compound & space group & case & method & remark & specific surface energy [J m⁻²] & measured \\
\hline
TiNbSi4(1 1 0) slab & F222, orthorhombic & thickness t = 8.3 Å & SevenNet-l3i5 (machine-learned potential) & - & 2.3 & - \\
α-Ta2C & P-3m1 & (10-10) surface, 13.4 Å film & SevenNet-0 (machine-learned potential) & - & 3.1 & - \\
TaMo4(1 1 0) slab & I4/m, tetragonal & thickness t = 9.9 Å & EAM (force field) & - & 2.4 & - \\
Co & Fm-3m & (111) surface, 10.1 Å film & EAM (force field) & - & 2.0 & Co (Fm-3m): mean surface energy = 1.95 J/m² (solid-vapour, near melting point) \\
WTiC2 & R-3m & (10-10) surface, 4.4 Å film & r2SCAN meta-GGA & doubtful: it includes the strain energy of another functional's geometry & 3.6 & - \\
CoAuSi4(11-20) slab & R-3m, rhombohedral & thickness t = 7.8 Å & PET-OMat-S (machine-learned potential) & - & 1.0 & - \\
alpha-Rh2O3(0001) slab & - & thickness t = 9.4 Å & WC & - & 1.6 & - \\
ordered AlP0.5As0.5(11-20) slab & R3m, rhombohedral & thickness t = 9.9 Å & PW91 & doubtful: it includes the strain energy of another functional's geometry & 0.8 & - \\